DFT results

When Sn$_{2}$PbP$_{2}$Se$_{6}$ (P-3) is calculated with MS2 (remark: doubtful: it includes the strain energy of another functional's geometry), the energy of mixing from Sn3P2Se6 and Pb3P2Se6 in the P-3 structure is 5.076 meV/atom.